Relaxed structures from a DFT study of the reaction C4H10O3P* + H2 → BuPO3H2 + H* at a full inhibitor layer of butylphosphonic acid (bound by BuPO3H2 → PC4H10O3* + ½ H2; 5.4 per nm²) on bare Co(0001)

They can include metastable forms and reference structures, such as a clean host or a free molecule. Learned potentials proposed many of the starting structures, and made any amorphous part.

A slab (C32Co112H82O24P8, net moment 202 μB), relaxed in r2SCAN+rVV10 with the first 56 atoms held:
258
Lattice="13.0347 0 0 -6.5174 11.2884 0 0 0 30" pbc="T T F"
Co 3.724 0.537 6
Co 10.242 0.537 6
Co -0.466 1.344 6
Co 6.052 1.344 6
Co 1.862 2.15 6
Co 8.38 2.15 6
Co 4.19 2.957 6
Co 10.707 2.957 6
Co 0 3.763 6
Co 6.517 3.763 6
Co 2.328 4.569 6
Co 8.845 4.569 6
Co -1.862 5.375 6
Co 4.655 5.375 6
Co 0.465 6.182 6
Co 6.983 6.182 6
Co -3.724 6.988 6
Co 2.793 6.988 6
Co -1.397 7.794 6
Co 5.121 7.794 6
Co 0.931 8.601 6
Co 7.448 8.601 6
Co -3.259 9.407 6
Co 3.259 9.407 6
Co -0.931 10.213 6
Co 5.586 10.213 6
Co -5.121 11.02 6
Co 1.397 11.02 6
Co 5.121 0.269 8.001
Co 11.638 0.269 8.001
Co 0.931 1.075 8.001
Co 7.448 1.075 8.001
Co 3.259 1.881 8.001
Co 9.776 1.881 8.001
Co -0.931 2.688 8.001
Co 5.586 2.688 8.001
Co 1.397 3.494 8.001
Co 7.914 3.494 8.001
Co 3.724 4.3 8.001
Co 10.242 4.3 8.001
Co -0.465 5.107 8.001
Co 6.052 5.107 8.001
Co 1.862 5.913 8.001
Co 8.38 5.913 8.001
Co -2.328 6.719 8.001
Co 4.19 6.719 8.001
Co 0 7.526 8.001
Co 6.517 7.526 8.001
Co -4.19 8.332 8.001
Co 2.328 8.332 8.001
Co -1.862 9.138 8.001
Co 4.655 9.138 8.001
Co 0.466 9.945 8.001
Co 6.983 9.945 8.001
Co -3.724 10.751 8.001
Co 2.793 10.751 8.001
Co 10.248 0.531 10.036
Co 6.066 1.349 10.016
Co -0.461 1.363 10.028
Co 1.874 2.185 10.04
Co 8.379 2.175 10.023
Co 6.992 6.179 10.028
Co -3.714 7.01 10.022
Co 2.804 6.993 10.016
Co -1.376 7.829 10.044
Co 5.129 7.825 10.024
Co 3.704 0.54 10.085
Co 4.186 2.977 10.067
Co 10.735 2.983 10.059
Co 0.02 3.783 10.109
Co 6.542 3.776 10.06
Co 2.343 4.574 10.073
Co 8.873 4.563 10.08
Co -1.839 5.371 10.067
Co 4.675 5.356 10.064
Co 0.447 6.187 10.101
Co 0.928 8.622 10.093
Co 7.483 8.628 10.065
Co -3.233 9.428 10.116
Co 3.279 9.42 10.077
Co -0.905 10.22 10.072
Co 5.612 10.21 10.087
Co -5.1 11.014 10.075
Co 1.419 11.009 10.075
Co 5.139 0.302 11.937
Co 11.666 0.276 11.933
Co 0.969 1.104 11.888
Co 7.458 1.089 11.925
Co 9.758 1.883 11.876
Co 5.582 2.716 11.922
Co 8.414 5.928 11.915
Co 4.218 6.723 11.889
Co -2.289 6.75 11.879
Co 6.52 7.525 11.882
Co 2.345 8.32 11.938
Co 3.304 1.913 12.039
Co -0.967 2.645 12.014
Co 7.907 3.498 12.047
Co 6.094 5.148 12.018
Co 1.893 5.942 11.956
Co -4.206 8.298 12.022
Co 2.859 10.766 12.042
Co 1.381 3.488 12.059
Co 10.256 4.328 12.066
Co 3.716 4.353 12.071
Co -0.47 5.093 12.113
Co 0.05 7.552 12.088
Co 4.662 9.094 12.055
Co -1.854 9.152 12.058
Co 0.49 9.982 12.085
Co 6.991 9.965 12.072
Co -3.721 10.741 12.12
H 6.977 0.933 13.508
H 7.683 1.341 13.563
O 4.599 1.512 13.588
O 1.376 7.077 13.621
O 1.368 2.769 13.937
O 6.017 5.694 13.931
O -1.804 8.429 13.937
O -1.019 1.933 13.978
O -4.211 7.657 13.995
O 2.965 11.011 14.001
O 7.916 3.359 14.118
O 3.811 4.458 14.103
O 10.163 4.459 14.094
O -0.344 5.35 14.117
O 4.762 8.604 14.103
O 6.811 10.065 14.082
O -3.526 10.972 14.136
O 0.658 9.926 14.16
P 4.067 0.577 14.72
P 0.761 6.177 14.743
H 0.743 0.024 14.809
H 10.695 2.045 14.757
P 0.265 2.169 14.803
H 2.576 4.87 14.775
P 5.087 4.904 14.839
H -2.442 5.724 14.819
P -2.921 7.867 14.814
H -0.616 10.531 14.768
H 6.668 3.447 14.865
P 9.195 3.614 14.912
H 7.567 7.727 14.862
H 3.458 8.727 14.866
P 5.938 9.137 14.929
P 1.969 10.273 14.879
O 9.878 2.268 15.318
O -1.256 11.074 15.341
O 0.765 0.831 15.423
O 5.828 3.648 15.412
O 1.875 5.303 15.383
O -2.47 6.518 15.446
O 2.65 8.969 15.43
O 6.811 7.972 15.495
H 2.832 2.282 15.788
H -0.422 7.914 15.861
H 7.503 0.795 16.019
H -0.805 3.901 15.979
H 3.953 6.621 15.996
H -3.979 9.593 16.009
C 3.597 1.581 16.124
H 4.654 10.738 16.086
H 8.082 5.225 16.199
C 0.313 7.172 16.166
H 4.495 2.172 16.32
C -0.121 3.107 16.286
C 4.658 5.843 16.301
C -3.27 8.816 16.302
C 1.608 11.244 16.344
H 1.236 7.713 16.377
C 5.405 10.008 16.404
C 8.773 4.414 16.459
H 0.799 3.603 16.603
H 5.579 6.35 16.602
H -2.351 9.332 16.59
H 9.075 0.389 16.668
H 6.277 10.59 16.713
H 9.681 4.898 16.828
H 11.456 1.711 17.086
H 3.253 4.412 17.122
H 8.392 7.354 17.129
H 0.055 9.957 17.128
H 2.287 0.229 17.181
H 7.304 2.991 17.184
H -1.046 5.858 17.217
H 4.034 8.599 17.318
C 3.178 0.827 17.382
C -0.705 2.272 17.43
C -0.117 6.398 17.41
C 4.092 5.024 17.461
C -3.814 7.98 17.465
C 0.934 10.496 17.49
C 8.181 3.528 17.553
C 4.919 9.177 17.589
H 3.973 0.133 17.677
H 0.644 5.651 17.658
H 0.032 1.531 17.756
H 8.918 2.773 17.849
H 4.859 4.333 17.825
H -3.038 7.299 17.824
H 5.697 8.462 17.876
H 1.623 9.744 17.89
H 6.35 0.914 18.164
H 2.143 2.514 18.211
H 2.884 6.632 18.197
H -5.07 9.542 18.232
H -1.838 3.89 18.277
H -1.004 8.127 18.327
H 7.076 5.144 18.424
C 2.891 1.782 18.535
H 3.852 10.825 18.457
C 7.029 0.167 18.595
C -1.106 3.146 18.612
C 3.626 5.929 18.594
C -0.311 7.325 18.605
C -4.299 8.86 18.61
H 3.795 2.358 18.76
C 7.784 4.375 18.757
H 0.639 7.819 18.837
C 4.591 10.079 18.774
H 7.907 0.724 18.942
H -0.234 3.719 18.948
H 4.47 6.54 18.934
H -3.478 9.497 18.955
H 8.665 4.919 19.12
H 5.487 10.647 19.051
H 10.47 1.791 19.475
H 2.161 4.589 19.469
H 7.337 7.437 19.46
H -1.069 10.248 19.46
H 1.492 0.506 19.594
H 6.275 3.038 19.555
H -1.785 6.112 19.637
H 3.154 8.769 19.734
C 2.403 1.078 19.792
C 11.356 2.356 19.779
C 3.034 5.173 19.774
C -0.831 6.607 19.842
C 8.179 8.058 19.778
C -0.162 10.771 19.775
C 7.169 3.57 19.892
C 4.064 9.322 19.984
H 3.153 0.378 20.17
H 12.085 1.639 20.166
H 3.76 4.476 20.202
H -0.129 5.84 20.178
H -4.096 7.391 20.195
H 0.499 10.032 20.235
H 7.871 2.824 20.273
H 4.798 8.598 20.347
H 6.073 0.205 20.545
H 2.182 1.793 20.588
H 11.066 3.015 20.6
H 2.719 5.856 20.566
H 7.831 8.711 20.581
H 6.88 4.215 20.725
H -0.987 7.303 20.669
H 3.829 10.001 20.806

A slab (C32Co112H82O24P8, net moment 201.9 μB), relaxed in r2SCAN+rVV10 with the first 56 atoms held:
258
Lattice="13.0347 0 0 -6.5174 11.2884 0 0 0 30" pbc="T T F"
Co 3.724 0.537 6
Co 10.242 0.537 6
Co -0.466 1.344 6
Co 6.052 1.344 6
Co 1.862 2.15 6
Co 8.38 2.15 6
Co 4.19 2.957 6
Co 10.707 2.957 6
Co 0 3.763 6
Co 6.517 3.763 6
Co 2.328 4.569 6
Co 8.845 4.569 6
Co -1.862 5.375 6
Co 4.655 5.375 6
Co 0.465 6.182 6
Co 6.983 6.182 6
Co -3.724 6.988 6
Co 2.793 6.988 6
Co -1.397 7.794 6
Co 5.121 7.794 6
Co 0.931 8.601 6
Co 7.448 8.601 6
Co -3.259 9.407 6
Co 3.259 9.407 6
Co -0.931 10.213 6
Co 5.586 10.213 6
Co -5.121 11.02 6
Co 1.397 11.02 6
Co 5.121 0.269 8.001
Co 11.638 0.269 8.001
Co 0.931 1.075 8.001
Co 7.448 1.075 8.001
Co 3.259 1.881 8.001
Co 9.776 1.881 8.001
Co -0.931 2.688 8.001
Co 5.586 2.688 8.001
Co 1.397 3.494 8.001
Co 7.914 3.494 8.001
Co 3.724 4.3 8.001
Co 10.242 4.3 8.001
Co -0.465 5.107 8.001
Co 6.052 5.107 8.001
Co 1.862 5.913 8.001
Co 8.38 5.913 8.001
Co -2.328 6.719 8.001
Co 4.19 6.719 8.001
Co 0 7.526 8.001
Co 6.517 7.526 8.001
Co -4.19 8.332 8.001
Co 2.328 8.332 8.001
Co -1.862 9.138 8.001
Co 4.655 9.138 8.001
Co 0.466 9.945 8.001
Co 6.983 9.945 8.001
Co -3.724 10.751 8.001
Co 2.793 10.751 8.001
Co 10.255 0.534 10.031
Co -0.46 1.368 10.024
Co 6.064 1.356 10.021
Co 1.88 2.191 10.033
Co 8.389 2.185 10.025
Co 6.545 3.773 10.044
Co 6.999 6.185 10.02
Co -3.727 7.012 10.031
Co 2.813 6.998 10.041
Co -1.383 7.83 10.04
Co 5.122 7.817 10.048
Co 3.715 0.533 10.075
Co 4.205 2.987 10.062
Co 10.739 2.983 10.066
Co 0.02 3.785 10.127
Co 2.333 4.576 10.08
Co 8.871 4.571 10.085
Co -1.844 5.372 10.072
Co 4.652 5.37 10.068
Co 0.456 6.185 10.079
Co 0.944 8.628 10.076
Co 7.481 8.626 10.071
Co -3.229 9.425 10.14
Co 3.285 9.418 10.07
Co -0.909 10.217 10.083
Co 5.616 10.206 10.08
Co -5.09 11.014 10.076
Co 1.419 11.005 10.064
Co 5.155 0.323 11.945
Co 11.674 0.275 11.922
Co 0.972 1.107 11.876
Co 7.479 1.086 11.888
Co 9.768 1.876 11.885
Co 8.386 5.912 11.948
Co -2.322 6.746 11.884
Co 6.533 7.542 11.89
Co 3.296 1.919 11.968
Co -0.959 2.644 12.032
Co 5.589 2.701 11.967
Co 6.066 5.119 11.952
Co 1.884 5.958 11.965
Co 4.263 6.709 11.982
Co 0.042 7.565 11.986
Co 2.35 8.322 11.966
Co 2.847 10.786 12.017
Co 1.369 3.483 12.092
Co 7.889 3.459 12.058
Co 3.673 4.327 12.056
Co 10.248 4.303 12.065
Co -0.495 5.134 12.096
Co -4.193 8.34 12.056
Co -1.819 9.14 12.08
Co 4.647 9.118 12.055
Co 0.484 10.013 12.085
Co 6.993 9.987 12.066
Co -3.711 10.783 12.144
H 7.841 5.803 13.529
O 4.663 1.628 13.554
H 8.623 6.02 13.612
O 1.36 7.192 13.607
O 5.52 6.087 13.676
O 9.371 0.028 13.938
O -1.024 1.987 14.01
O 1.269 3.046 14.028
O 10.173 4.322 14.027
O 7.913 3.181 14.145
O 3.69 4.442 14.124
O -4.213 8.244 14.08
O -1.748 8.764 14.053
O 4.675 8.868 14.113
O 0.577 10.215 14.11
O 6.733 10.311 14.052
O -3.554 11.197 14.144
O -0.509 5.636 14.168
P 4.066 0.775 14.718
H 6.673 3.724 14.727
P 4.898 5.156 14.737
P 0.697 6.369 14.747
H 2.388 4.908 14.773
H -1.907 6.219 14.767
H 3.399 9.022 14.82
P 1.884 10.563 14.838
H -0.66 10.734 14.793
H 0.787 0.24 14.853
H 10.688 2.03 14.863
P 0.215 2.336 14.857
P 9.202 3.563 14.902
H 7.618 8.142 14.865
P -2.898 8.206 14.865
P 5.875 9.383 14.911
O 5.929 4.139 15.302
O -2.589 6.728 15.297
O 1.745 5.413 15.376
O 6.753 8.199 15.43
O 2.565 9.254 15.366
O -1.309 11.247 15.388
O 0.807 1.029 15.478
O 9.923 2.292 15.465
H 2.838 2.525 15.743
H 3.71 6.835 15.894
H -0.383 8.167 15.861
H 7.401 1.046 16.021
H -0.95 4.012 16.025
C 3.618 1.845 16.083
H 8.137 5.325 16.061
H 4.603 10.989 16.076
H 4.518 2.447 16.247
C 4.471 6.108 16.188
C 0.311 7.386 16.17
H -3.843 9.863 16.204
C 8.031 0.206 16.324
C -0.223 3.257 16.337
C 8.781 4.498 16.373
H 5.378 6.67 16.426
H 1.255 7.886 16.394
C -3.198 9.013 16.441
C 5.349 10.25 16.391
H 8.979 0.638 16.649
H 0.677 3.804 16.626
H 9.713 4.956 16.715
H 6.223 10.822 16.711
H -2.256 9.435 16.797
H 7.242 3.182 17.144
H 3.178 4.639 17.111
H 8.342 7.584 17.108
H -0.02 10.186 17.126
H 2.352 0.487 17.182
H 11.434 1.83 17.215
H -1.121 6.114 17.186
H 3.96 8.841 17.274
C 3.231 1.108 17.366
C 4.009 5.288 17.392
C -0.173 6.615 17.4
C -0.739 2.43 17.515
C 8.131 3.708 17.505
C -3.842 8.135 17.517
C 0.871 10.716 17.469
H 0.551 5.832 17.647
C 4.844 9.413 17.562
H 4.042 0.436 17.665
H 4.824 4.634 17.721
H 0.038 1.728 17.836
H 1.573 9.956 17.831
H 8.828 2.944 17.866
H -3.123 7.386 17.863
H 5.615 8.691 17.851
H 6.329 1.133 18.215
H 2.15 2.772 18.184
H 2.808 6.883 18.169
H -1.884 4.047 18.345
H 7.053 5.399 18.258
H -1.03 8.344 18.345
H -5.045 9.718 18.318
H 3.772 11.056 18.432
C 2.923 2.066 18.508
C 3.576 6.192 18.54
C 7.006 0.365 18.609
C 7.734 4.633 18.649
C -0.345 7.531 18.606
H 3.81 2.671 18.725
C -1.133 3.323 18.685
C -4.321 8.983 18.69
H 4.422 6.817 18.843
H 0.614 8.011 18.832
C 4.506 10.307 18.751
H 7.901 0.9 18.949
H -0.265 3.916 18.994
H 8.623 5.173 18.998
H 5.401 10.871 19.04
H -3.48 9.567 19.085
H 7.226 7.595 19.441
H 6.18 3.375 19.49
H 2.163 4.838 19.478
H -1.091 10.449 19.482
H 1.566 0.757 19.58
H 10.469 1.976 19.601
H -1.815 6.315 19.64
C 3.039 5.435 19.746
H 3.057 8.994 19.691
C 2.464 1.352 19.771
C 7.08 3.905 19.814
C -0.86 6.809 19.842
C 8.083 8.166 19.808
C -0.167 10.949 19.787
C 11.358 2.55 19.877
C 3.966 9.544 19.951
H 3.235 0.67 20.139
H 7.758 3.164 20.246
H 3.79 4.752 20.151
H -0.158 6.04 20.172
H -4.237 7.451 20.226
H 0.493 10.188 20.211
H -0.936 1.843 20.259
H 4.695 8.817 20.319
H 2.745 6.12 20.544
H 6.1 0.367 20.582
H 2.234 2.06 20.57
H 6.793 4.599 20.608
H 7.736 8.805 20.623
H 11.083 3.22 20.695
H -1.011 7.502 20.672
H 3.723 10.219 20.774

A slab (C28Co112H71O21P7, net moment 202.1 μB), relaxed in r2SCAN+rVV10 with the first 56 atoms held:
239
Lattice="13.0347 0 0 -6.5174 11.2884 0 0 0 30" pbc="T T F"
Co 3.724 0.537 6
Co 10.242 0.537 6
Co -0.466 1.344 6
Co 6.052 1.344 6
Co 1.862 2.15 6
Co 8.38 2.15 6
Co 4.19 2.957 6
Co 10.707 2.957 6
Co 0 3.763 6
Co 6.517 3.763 6
Co 2.328 4.569 6
Co 8.845 4.569 6
Co -1.862 5.375 6
Co 4.655 5.375 6
Co 0.465 6.182 6
Co 6.983 6.182 6
Co -3.724 6.988 6
Co 2.793 6.988 6
Co -1.397 7.794 6
Co 5.121 7.794 6
Co 0.931 8.601 6
Co 7.448 8.601 6
Co -3.259 9.407 6
Co 3.259 9.407 6
Co -0.931 10.213 6
Co 5.586 10.213 6
Co -5.121 11.02 6
Co 1.397 11.02 6
Co 5.121 0.269 8.001
Co 11.638 0.269 8.001
Co 0.931 1.075 8.001
Co 7.448 1.075 8.001
Co 3.259 1.881 8.001
Co 9.776 1.881 8.001
Co -0.931 2.688 8.001
Co 5.586 2.688 8.001
Co 1.397 3.494 8.001
Co 7.914 3.494 8.001
Co 3.724 4.3 8.001
Co 10.242 4.3 8.001
Co -0.465 5.107 8.001
Co 6.052 5.107 8.001
Co 1.862 5.913 8.001
Co 8.38 5.913 8.001
Co -2.328 6.719 8.001
Co 4.19 6.719 8.001
Co 0 7.526 8.001
Co 6.517 7.526 8.001
Co -4.19 8.332 8.001
Co 2.328 8.332 8.001
Co -1.862 9.138 8.001
Co 4.655 9.138 8.001
Co 0.466 9.945 8.001
Co 6.983 9.945 8.001
Co -3.724 10.751 8.001
Co 2.793 10.751 8.001
Co -0.458 1.355 10.035
Co 6.073 1.365 10.046
Co 1.879 2.179 10.042
Co 8.39 2.18 10.035
Co 6.522 3.766 10.031
Co 2.312 4.572 10.042
Co 4.668 5.388 10.014
Co 7.01 6.188 10.026
Co -3.708 6.998 10.046
Co 2.797 6.99 10.026
Co 5.12 7.824 10.026
Co 3.708 0.53 10.086
Co 10.245 0.544 10.064
Co 4.203 2.963 10.051
Co 10.733 2.978 10.075
Co 0.019 3.773 10.125
Co 8.877 4.587 10.078
Co -1.835 5.366 10.059
Co 0.451 6.188 10.129
Co -1.37 7.82 10.052
Co 0.919 8.622 10.101
Co 7.474 8.625 10.057
Co -3.232 9.424 10.098
Co 3.27 9.431 10.069
Co -0.904 10.222 10.067
Co 5.608 10.214 10.09
Co -5.098 11.001 10.075
Co 1.414 11.017 10.094
Co 5.167 0.3 11.941
Co 0.982 1.066 11.888
Co 9.746 1.916 11.938
Co 3.717 4.357 11.918
Co -2.273 6.745 11.895
Co 4.221 6.706 11.919
Co 6.501 7.513 11.871
Co 2.341 8.323 11.923
Co 11.668 0.274 11.958
Co 7.467 1.105 11.95
Co 3.314 1.914 12.002
Co -0.955 2.619 12.028
Co 5.556 2.718 12.01
Co 7.857 3.552 12.006
Co 10.259 4.333 12.034
Co 6.035 5.104 11.956
Co 1.916 5.918 11.988
Co 8.366 5.945 12.039
Co -4.197 8.315 11.984
Co -1.846 9.147 12.032
Co 4.652 9.096 12.034
Co 1.418 3.439 12.079
Co -0.466 5.052 12.112
Co 0.063 7.531 12.137
Co 6.998 9.928 12.083
Co 0.487 10 12.104
Co -3.702 10.745 12.133
Co 2.851 10.773 12.058
H 7.369 4.914 12.999
O 4.699 1.552 13.585
O 8.38 2.363 13.642
O 1.362 6.976 13.668
O -1.748 8.036 13.811
O -4.165 7.373 13.889
O -1.035 1.821 14.013
O 4.668 8.574 14.036
O 2.95 11.033 14.032
O 1.35 2.708 14.071
O 10.03 4.22 14.057
O 6.921 9.756 14.138
O -3.496 11.071 14.144
O -0.313 5.169 14.156
O 0.625 10 14.17
H 7.544 7.327 14.605
P 4.128 0.641 14.714
P 9.09 3.213 14.712
H 1.934 4.163 14.747
P 0.825 5.981 14.734
P -2.883 7.572 14.733
H 3.388 8.697 14.84
P 5.959 8.791 14.828
H -0.55 10.605 14.784
H -5.81 11.121 14.827
P 0.235 2.01 14.859
H -2.55 5.417 14.862
P 1.953 10.29 14.896
H 10.671 1.892 15.078
O 6.637 7.394 15.053
H 7.054 4.303 15.186
O 2.007 5.039 15.206
O 0.713 0.638 15.432
O 2.594 8.954 15.413
O -1.249 11.095 15.364
O -2.524 6.242 15.457
O 9.928 2.263 15.637
H 2.881 2.373 15.741
H -3.815 9.489 15.728
C 7.942 4.084 15.787
H -0.248 7.709 15.885
H 8.423 5.049 15.977
H 7.506 0.758 16.116
C 3.677 1.713 16.079
H -0.876 3.661 16.097
C -3.211 8.664 16.118
H 4.563 2.34 16.242
C 0.449 6.929 16.203
H 4.858 10.239 16.314
C -0.153 2.89 16.375
H 1.383 7.443 16.438
H -2.258 9.105 16.426
C 1.599 11.189 16.405
C 5.559 9.41 16.462
H 0.746 3.415 16.706
H 9.069 0.303 16.76
H 6.474 9.848 16.874
H 6.95 2.553 16.956
H 8.187 7.528 16.969
H 4.133 7.857 16.953
H 11.6 1.292 17.094
C 7.567 3.44 17.12
H 0.024 9.885 17.123
H 2.408 0.375 17.179
H -0.957 5.596 17.166
C -3.893 7.955 17.294
C 3.294 0.987 17.365
C -0.067 6.173 17.424
C 4.981 8.367 17.417
C -0.696 1.994 17.491
H 5.858 4.684 17.538
C 0.913 10.389 17.51
H 8.47 3.095 17.636
H -3.276 7.113 17.621
H 5.735 7.597 17.614
H 4.099 0.302 17.657
H 0.694 5.462 17.765
H 0.116 1.377 17.889
H 1.589 9.603 17.862
C 6.81 4.421 18.013
H 7.383 5.354 18.079
H 2.199 2.629 18.222
H 10.925 3.446 18.181
H -1.125 7.874 18.189
H -4.775 9.717 18.169
H 6.313 0.745 18.303
C 3.012 1.953 18.51
C -4.134 8.884 18.477
H 3.812 9.801 18.504
C -1.339 2.797 18.612
C -0.408 7.132 18.558
C 7.029 0.002 18.672
H 3.889 2.591 18.67
C 4.528 9 18.726
H 0.487 7.698 18.838
H -3.184 9.338 18.781
H 7.904 0.57 19.01
H -0.594 3.464 19.06
H 10.312 1.258 19.244
H 3.024 7.516 19.202
H 5.383 9.485 19.213
H 6.021 2.926 19.378
C 6.575 3.867 19.411
H 7.309 7.722 19.386
H -1.885 5.874 19.525
H -0.994 9.991 19.538
H 1.763 0.61 19.668
C 11.082 1.903 19.679
C 3.894 7.987 19.668
C 8.273 8.159 19.66
C 2.653 1.232 19.802
C -0.982 6.434 19.782
C -0.096 10.533 19.844
H 7.525 3.669 19.915
H 4.601 7.191 19.92
H 6.007 4.565 20.029
H -4.117 7.346 20.005
H 3.466 0.573 20.12
H 11.836 1.253 20.13
H -0.265 5.725 20.204
H 0.608 9.8 20.246
H 10.619 2.484 20.48
H -4.928 8.833 20.502
H 2.451 1.933 20.613
H -1.242 7.151 20.564
H 3.567 8.449 20.601
H -0.373 11.21 20.655

A slab (C28Co112H71O21P7, net moment 202.1 μB), relaxed in r2SCAN+rVV10 with the first 56 atoms held:
239
Lattice="13.0347 0 0 -6.5174 11.2884 0 0 0 30" pbc="T T F"
Co 3.724 0.538 6
Co 10.242 0.538 6
Co -0.466 1.344 6
Co 6.052 1.344 6
Co 1.862 2.15 6
Co 8.38 2.15 6
Co 4.19 2.956 6
Co 10.707 2.956 6
Co 0 3.763 6
Co 6.517 3.763 6
Co 2.328 4.569 6
Co 8.845 4.569 6
Co -1.862 5.375 6
Co 4.655 5.375 6
Co 0.466 6.182 6
Co 6.983 6.182 6
Co -3.724 6.988 6
Co 2.793 6.988 6
Co -1.397 7.794 6
Co 5.121 7.794 6
Co 0.931 8.601 6
Co 7.448 8.601 6
Co -3.259 9.407 6
Co 3.259 9.407 6
Co -0.931 10.213 6
Co 5.586 10.213 6
Co -5.121 11.02 6
Co 1.397 11.02 6
Co 5.121 0.269 8.001
Co 11.638 0.269 8.001
Co 0.931 1.075 8.001
Co 7.448 1.075 8.001
Co 3.259 1.881 8.001
Co 9.776 1.881 8.001
Co -0.931 2.688 8.001
Co 5.586 2.688 8.001
Co 1.397 3.494 8.001
Co 7.914 3.494 8.001
Co 3.724 4.3 8.001
Co 10.242 4.3 8.001
Co -0.466 5.107 8.001
Co 6.052 5.107 8.001
Co 1.862 5.913 8.001
Co 8.38 5.913 8.001
Co -2.328 6.719 8.001
Co 4.19 6.719 8.001
Co 0 7.526 8.001
Co 6.517 7.526 8.001
Co -4.19 8.332 8.001
Co 2.328 8.332 8.001
Co -1.862 9.138 8.001
Co 4.655 9.138 8.001
Co 0.466 9.945 8.001
Co 6.983 9.945 8.001
Co -3.724 10.751 8.001
Co 2.793 10.751 8.001
Co -0.458 1.359 10.03
Co 1.88 2.181 10.042
Co 8.391 2.181 10.028
Co 4.206 2.965 10.049
Co 6.522 3.767 10.031
Co 2.313 4.572 10.044
Co 4.67 5.389 10.013
Co 7.015 6.188 10.03
Co 2.796 6.989 10.028
Co 5.118 7.822 10.025
Co 3.71 0.529 10.083
Co 10.244 0.543 10.054
Co 6.076 1.367 10.05
Co 10.737 2.983 10.074
Co 0.022 3.775 10.133
Co 8.884 4.591 10.081
Co -1.833 5.369 10.067
Co 0.452 6.187 10.127
Co -3.708 6.996 10.055
Co -1.374 7.82 10.053
Co 0.919 8.624 10.096
Co 7.472 8.627 10.052
Co -3.233 9.425 10.098
Co 3.271 9.429 10.069
Co -0.906 10.22 10.067
Co 5.608 10.21 10.085
Co -5.098 11.001 10.074
Co 1.415 11.019 10.095
Co 5.168 0.301 11.94
Co 11.665 0.269 11.938
Co 0.977 1.066 11.881
Co 9.763 1.912 11.925
Co 3.718 4.357 11.916
Co -2.274 6.75 11.911
Co 4.22 6.704 11.919
Co 6.495 7.518 11.869
Co 2.339 8.323 11.925
Co 7.467 1.101 11.962
Co 3.312 1.914 11.992
Co -0.945 2.619 12.033
Co 5.556 2.719 12.014
Co 7.857 3.565 11.992
Co 10.258 4.337 12.045
Co 6.036 5.106 11.96
Co 1.916 5.921 11.995
Co -4.208 8.32 11.981
Co -1.854 9.144 12.036
Co 4.65 9.093 12.039
Co 2.852 10.767 12.049
Co 1.427 3.442 12.091
Co -0.47 5.055 12.121
Co 8.356 5.948 12.069
Co 0.062 7.533 12.115
Co 6.995 9.934 12.084
Co 0.482 10 12.099
Co -3.704 10.751 12.134
H 7.354 4.893 13.022
O 8.439 2.294 13.548
O 4.713 1.561 13.584
O 1.337 7.011 13.658
O -1.806 7.986 13.803
O -4.227 7.351 13.888
O -0.974 1.88 14.028
O 2.948 11.014 14.018
O 1.395 2.79 14.108
O 9.972 4.209 14.095
O 4.667 8.604 14.051
O 6.907 9.809 14.138
O -3.495 11.094 14.144
O -0.331 5.201 14.165
O 0.621 9.996 14.174
H 7.506 7.373 14.648
P 4.137 0.655 14.712
P 9.103 3.106 14.684
P 0.796 6.031 14.739
P -2.945 7.548 14.736
H 1.933 4.232 14.779
H -0.549 10.602 14.778
H -5.777 11.182 14.83
P 0.287 2.073 14.886
H -2.651 5.391 14.905
H 3.381 8.71 14.867
P 5.944 8.863 14.853
P 1.947 10.297 14.897
H 10.787 1.889 14.986
O 1.987 5.115 15.233
O 6.633 7.484 15.152
H 7.459 4.654 15.349
O 0.766 0.694 15.439
O 2.588 8.971 15.44
O -1.247 11.097 15.358
O -2.609 6.228 15.485
O 9.994 2.162 15.552
H 7 3.009 15.74
H -3.888 9.476 15.699
H 2.924 2.406 15.759
C 7.832 3.721 15.786
H -0.312 7.762 15.862
H 7.524 0.813 16.092
C 3.714 1.732 16.085
H -0.842 3.7 16.144
C -3.259 8.675 16.097
H 4.612 2.345 16.235
C 0.395 6.996 16.192
H 4.802 10.347 16.27
C -0.108 2.936 16.412
H 1.322 7.524 16.424
H -2.307 9.145 16.361
C 1.603 11.234 16.39
C 5.525 9.545 16.457
H 9.083 0.332 16.733
H 0.788 3.471 16.736
H 6.427 10.029 16.842
H 8.206 7.51 17.036
H 4.139 7.989 17.046
H 2.438 0.419 17.203
H 11.609 1.388 17.164
C 8.29 3.931 17.228
H 9.132 4.633 17.249
H -1.01 5.679 17.176
H -0.009 10.001 17.151
C -3.891 7.999 17.32
C 3.342 1.008 17.375
C -0.111 6.247 17.421
C -0.628 2.036 17.535
C 4.982 8.54 17.471
C 0.904 10.479 17.516
H 4.136 0.303 17.643
H 8.66 2.984 17.634
H 6.839 5.436 17.732
H -3.23 7.207 17.683
H 5.757 7.8 17.696
H 0.647 5.529 17.752
H 0.174 1.37 17.869
H 1.557 9.678 17.878
H 6.297 3.795 18.022
C 7.166 4.46 18.109
H -4.844 9.768 18.094
H 2.346 2.704 18.249
H -1.129 7.969 18.204
H 6.412 0.922 18.282
H -1.912 3.548 18.351
C -4.158 8.99 18.446
C 3.109 1.97 18.534
H 3.804 10.008 18.503
C -0.424 7.21 18.562
C 7.069 0.13 18.665
H 4.025 2.545 18.72
C -1.157 2.842 18.713
H -3.226 9.511 18.697
H 0.484 7.755 18.838
C 4.537 9.231 18.754
H 7.981 0.633 19.011
H -0.347 3.451 19.132
H 5.392 9.754 19.2
H 3.066 7.751 19.331
H 10.445 1.369 19.392
H -1.916 5.97 19.531
H 7.38 7.794 19.465
H -1.038 10.21 19.51
H 1.755 0.692 19.645
C 7.591 4.565 19.566
H 8.467 5.21 19.67
C -4.726 8.327 19.691
C 2.682 1.25 19.806
C 11.276 1.957 19.794
C -1.001 6.513 19.785
C 3.936 8.258 19.758
C -0.119 10.707 19.831
H 7.855 3.582 19.965
H 4.659 7.487 20.038
H 3.443 0.533 20.124
H -4.022 7.599 20.102
H 12.015 1.253 20.185
H 6.798 4.979 20.192
H -0.294 5.787 20.195
H 0.537 9.94 20.251
H -4.943 9.059 20.472
H 6.141 0.114 20.632
H 2.513 1.948 20.628
H 10.896 2.544 20.632
H -1.242 7.228 20.575
H 3.617 8.764 20.671
